DFT results

[r2SCAN+rVV10] Ru(0001) (clean surface), reaction CoCp(CO)2 → Co(C5H5)(CO)* + CO* (CoCp(CO)2 = dicarbonyl(cyclopentadienyl)cobalt) at a full inhibitor layer of butanethiol (bound by BuSH → C4H9S* + ½ H2; 5.7 per nm²), less one molecule per cell,, lateral cell area: 1.57 nm² (remark: the inhibitors move aside, over an unknown barrier): reacting Co-C distance at the transition state = 2.45 Å, reacting Co-Ru distance at the transition state = 2.53 Å, reacting C-Ru distance at the transition state = 1.87 Å
[harmonic transition-state theory on r2SCAN+rVV10//rev-vdW-DF2] *AlH3 + *NiCl2 → *AlH3Cl + *NiCl on the mixed Al/Ni-terminated NiAl(110) surface (remark: the same calculation in rev-vdW-DF2 missed its lab check on barriers; the saddle has no imaginary mode on a rigid slab; close to its periodic image, so may depend on the cell's size; the saddle is only one stage's, and another may be higher; DFT didn't follow the whole path): log10 of the forward rate constant in s⁻¹ (200 °C, per site at unit coverages) = 12.2, log10 of the forward rate constant in s⁻¹ (300 °C, per site at unit coverages) = 12.4, log10 of the forward rate constant in s⁻¹ (400 °C, per site at unit coverages) = 12.6, log10 of the backward rate constant in s⁻¹ (300 °C, per site at unit coverages) = 7.9
[HSE06-D3//r2SCAN+rVV10] BH3 adsorbate on the (101) surface of α-cristobalite SiO2 with a single silanol coverage of 4.9 per nm², molecular adsorption, coverage 0.61 nm⁻² (remark: the same calculation in r2SCAN+rVV10 missed its lab check): adsorption energy (against half a free B2H6 molecule) = 0.13 eV
[r2SCAN+rVV10] Pt_4/m-HfO2(-111) (clean surface), lowest-energy structure found, unreacted with the surface (remark: this method missed its lab check; rests on an intact structure that is metastable against reacting with the surface): binding energy per atom against isolated adatoms (positive if bound) = 1.32 eV, energy to detach one atom as an isolated adatom = 1.89 eV
[optB88-vdW//r2SCAN+rVV10] pristine (100) surface of TiN, reaction Mo(PhEt)2 → C16H19Mo* + H* (by C-H scission, on the surface's metal atoms; Mo(PhEt)2 = bis(ethylbenzene)molybdenum) at a full inhibitor layer of trimethoxy(propyl)silane (bound by Si(nPr)(OMe)3 → SiC5H13O2* + CH3O*; 1.7 per nm²), less one molecule per cell,, lateral cell area: 1.78 nm² (remark: not checked against measurements; its electronic state is in doubt): reaction energy (from the separated reactants to the adsorbed products) = -1.35 eV
[r2SCAN + defect scattering theory] cubic silver (Ag) in Fm-3m, #225, substitutional F: residual resistivity in the dilute limit = 4.66 μΩ cm per at.%
[harmonic transition-state theory on optB88-vdW//rev-vdW-DF2] the reaction CN* → C* + N* on Ir(111) precovered with 3.9 C per nm², 1.03 nm² cell (remark: the same calculation in rev-vdW-DF2 missed its lab check on clean surfaces' barriers; the barrier may be too high, as the path starts above the reactants' lowest state; the layer rearranges into a higher form than its reference, and a lower one may exist; the search may have missed a lower arrangement of the layer): log10 of the forward rate constant in s⁻¹ (200 °C) = -13.0, log10 of the forward rate constant in s⁻¹ (300 °C) = -8.6, log10 of the forward rate constant in s⁻¹ (400 °C) = -5.6, log10 of the backward rate constant in s⁻¹ (300 °C, per site at unit coverages) = -1.5
[r2SCAN+rVV10] Lu-substituted polar orthorhombic HfO2 with Lu on 18.8% of cation sites and 4.69% of the O sites vacant to compensate it, zero pressure, one Hf26Lu6O61 SQS (remark: not checked against measurements; the polar phase is strongly distorted; a more distorted form of the stress-free polar phase is lower): calculated band gap (counting any defect levels) = 4.52 eV